Computed values

r2SCAN run on HoRhIn5 (P4/mmm, #123) finished: holmium 5d density of states at the Fermi energy per eV per holmium atom = 0.39, rhodium 4d density of states at the Fermi energy per eV per rhodium atom = 0.33, indium 5s density of states at the Fermi energy per eV per indium atom = 0.044, indium 5p density of states at the Fermi energy per eV per indium atom = 0.20
r2SCAN run on Sr2NiPt3Sb4 (P-4m2) finished: strontium 4d density of states at the Fermi energy per eV per strontium atom = 0.38, nickel 3d density of states at the Fermi energy per eV per nickel atom = 1.08, platinum 5d density of states at the Fermi energy per eV per platinum atom = 0.34, antimony 5s density of states at the Fermi energy per eV per antimony atom = 0.072, antimony 5p density of states at the Fermi energy per eV per antimony atom = 0.46
r2SCAN run on SrNiAl4 (Cmcm) finished: strontium 4d density of states at the Fermi energy per eV per strontium atom = 0.35, nickel 3d density of states at the Fermi energy per eV per nickel atom = 0.25, aluminum 3p density of states at the Fermi energy per eV per aluminum atom = 0.25
r2SCAN run on LaCu2GaAl (I-4m2, #119) finished: lanthanum 5d density of states at the Fermi energy per eV per lanthanum atom = 0.93, lanthanum 4f density of states at the Fermi energy per eV per lanthanum atom = 0.080, copper 3d density of states at the Fermi energy per eV per copper atom = 0.13, gallium 4s density of states at the Fermi energy per eV per gallium atom = 0.030, gallium 4p density of states at the Fermi energy per eV per gallium atom = 0.54, aluminum 3p density of states at the Fermi energy per eV per aluminum atom = 0.50
r2SCAN run on Ca3Al5 (Cmcm, #63) finished: calcium 3d density of states at the Fermi energy per eV per calcium atom = 0.25, aluminum 3p density of states at the Fermi energy per eV per aluminum atom = 0.25
r2SCAN run on SrW6S8 (R-3, #148) finished: strontium 4d density of states at the Fermi energy per eV per strontium atom = 0.17, tungsten 5d density of states at the Fermi energy per eV per tungsten atom = 1.01, sulfur 3p density of states at the Fermi energy per eV per sulfur atom = 0.29
r2SCAN run on Ca2LaNi4In2 (C2/m) finished: calcium 3d density of states at the Fermi energy per eV per calcium atom = 0.27, lanthanum 5d density of states at the Fermi energy per eV per lanthanum atom = 0.64, lanthanum 4f density of states at the Fermi energy per eV per lanthanum atom = 0.067, nickel 3d density of states at the Fermi energy per eV per nickel atom = 0.56, indium 5s density of states at the Fermi energy per eV per indium atom = 0.041, indium 5p density of states at the Fermi energy per eV per indium atom = 0.60
r2SCAN run on FeRh4Ga5 (P4/mmm, #123) finished: iron 3d density of states at the Fermi energy per eV per iron atom = 0.98, rhodium 4d density of states at the Fermi energy per eV per rhodium atom = 0.25, gallium 4s density of states at the Fermi energy per eV per gallium atom = 0.039, gallium 4p density of states at the Fermi energy per eV per gallium atom = 0.11
r2SCAN run on Ca2PdCuSb2 (P-6m2, #187) finished: calcium 3d density of states at the Fermi energy per eV per calcium atom = 0.14, palladium 4d density of states at the Fermi energy per eV per palladium atom = 0.33, copper 3d density of states at the Fermi energy per eV per copper atom = 0.099, antimony 5s density of states at the Fermi energy per eV per antimony atom = 0.011, antimony 5p density of states at the Fermi energy per eV per antimony atom = 0.42
r2SCAN run on TaNbVW (Pmmm, #47) finished: tantalum 5d density of states at the Fermi energy per eV per tantalum atom = 0.53, niobium 4d density of states at the Fermi energy per eV per niobium atom = 0.58, vanadium 3d density of states at the Fermi energy per eV per vanadium atom = 0.88, tungsten 5d density of states at the Fermi energy per eV per tungsten atom = 0.44
r2SCAN run on FePt3Sb8 (P2/m, #10) finished: iron 3d density of states at the Fermi energy per eV per iron atom = 0.41, platinum 5d density of states at the Fermi energy per eV per platinum atom = 0.070, antimony 5s density of states at the Fermi energy per eV per antimony atom = 0.020, antimony 5p density of states at the Fermi energy per eV per antimony atom = 0.19
r2SCAN run on AlTa3N4 (Pm-3m, #221) finished: aluminum 3p density of states at the Fermi energy per eV per aluminum atom = 0.050, tantalum 5d density of states at the Fermi energy per eV per tantalum atom = 0.83, nitrogen 2p density of states at the Fermi energy per eV per nitrogen atom = 0.13
r2SCAN run on La3Ni3Sb4 (I-43d, #220) finished: lanthanum 5d density of states at the Fermi energy per eV per lanthanum atom = 0.63, lanthanum 4f density of states at the Fermi energy per eV per lanthanum atom = 0.12, nickel 3d density of states at the Fermi energy per eV per nickel atom = 1.18, antimony 5s density of states at the Fermi energy per eV per antimony atom = 0.024, antimony 5p density of states at the Fermi energy per eV per antimony atom = 0.80
r2SCAN+rVV10 run on La4TeSeS2 (P2/m) finished: lanthanum 5d density of states at the Fermi energy per eV per lanthanum atom = 0.54, lanthanum 4f density of states at the Fermi energy per eV per lanthanum atom = 0.12, tellurium 5s density of states at the Fermi energy per eV per tellurium atom = 0.002, tellurium 5p density of states at the Fermi energy per eV per tellurium atom = 0.054, selenium 4p density of states at the Fermi energy per eV per selenium atom = 0.044, sulfur 3p density of states at the Fermi energy per eV per sulfur atom = 0.031
r2SCAN run on Y2RuIn3 (P63/mmc) finished: yttrium 4d density of states at the Fermi energy per eV per yttrium atom = 0.73, ruthenium 4d density of states at the Fermi energy per eV per ruthenium atom = 0.63, indium 5s density of states at the Fermi energy per eV per indium atom = 0.034, indium 5p density of states at the Fermi energy per eV per indium atom = 0.24
r2SCAN run on ScZn3 (P63/mmc, #194) finished: scandium 3d density of states at the Fermi energy per eV per scandium atom = 1.04, zinc 3d density of states at the Fermi energy per eV per zinc atom = 0.011
r2SCAN run on La3RhPd2InSn2 (Amm2, #38) finished: lanthanum 5d density of states at the Fermi energy per eV per lanthanum atom = 0.75, lanthanum 4f density of states at the Fermi energy per eV per lanthanum atom = 0.10, rhodium 4d density of states at the Fermi energy per eV per rhodium atom = 0.57, palladium 4d density of states at the Fermi energy per eV per palladium atom = 0.14, indium 5s density of states at the Fermi energy per eV per indium atom = 0.023, indium 5p density of states at the Fermi energy per eV per indium atom = 0.78
r2SCAN+rVV10 run on Cu3AsTe4 (Pmn21, #31) finished: copper 3d density of states at the Fermi energy per eV per copper atom = 0.21, arsenic 4s density of states at the Fermi energy per eV per arsenic atom = 0.21, arsenic 4p density of states at the Fermi energy per eV per arsenic atom = 0.085, tellurium 5s density of states at the Fermi energy per eV per tellurium atom = 0.011, tellurium 5p density of states at the Fermi energy per eV per tellurium atom = 0.51
r2SCAN run on Mn2FeZn (P4mm, #99) finished: manganese 3d density of states at the Fermi energy per eV per manganese atom = 0.49, iron 3d density of states at the Fermi energy per eV per iron atom = 0.49, zinc 3d density of states at the Fermi energy per eV per zinc atom = 0.010
r2SCAN run on La2Ni3RhP4 (P-4m2, #115) finished: lanthanum 5d density of states at the Fermi energy per eV per lanthanum atom = 0.23, lanthanum 4f density of states at the Fermi energy per eV per lanthanum atom = 0.061, nickel 3d density of states at the Fermi energy per eV per nickel atom = 0.39, rhodium 4d density of states at the Fermi energy per eV per rhodium atom = 0.56, phosphorus 3p density of states at the Fermi energy per eV per phosphorus atom = 0.19
r2SCAN run on YRuB2 (Pnma, #62) finished: yttrium 4d density of states at the Fermi energy per eV per yttrium atom = 0.43, ruthenium 4d density of states at the Fermi energy per eV per ruthenium atom = 1.30, boron 2p density of states at the Fermi energy per eV per boron atom = 0.32
r2SCAN run on TiCoSn (Pnma, #62) finished: titanium 3d density of states at the Fermi energy per eV per titanium atom = 0.71, cobalt 3d density of states at the Fermi energy per eV per cobalt atom = 0.53, tin 5s density of states at the Fermi energy per eV per tin atom = 0.006, tin 5p density of states at the Fermi energy per eV per tin atom = 0.13
r2SCAN run on Sc3AuGa5 (P-62m, #189) finished: scandium 3d density of states at the Fermi energy per eV per scandium atom = 0.64, gold 5d density of states at the Fermi energy per eV per gold atom = 0.090, gallium 4s density of states at the Fermi energy per eV per gallium atom = 0.026, gallium 4p density of states at the Fermi energy per eV per gallium atom = 0.14
r2SCAN run on Sc2Pt2Sn (P4/mbm, #127) finished: scandium 3d density of states at the Fermi energy per eV per scandium atom = 0.64, platinum 5d density of states at the Fermi energy per eV per platinum atom = 0.16, tin 5s density of states at the Fermi energy per eV per tin atom = 0.036, tin 5p density of states at the Fermi energy per eV per tin atom = 0.36